Calculated properties

compound & symmetry & method & DOS within ~0.2 eV of E_F [states/eV per atom] & average Fermi velocity [10⁵ m/s] \\
\hline
layered LiMoO2 & R-3m & AM05 & 0.251 & 6.709 \\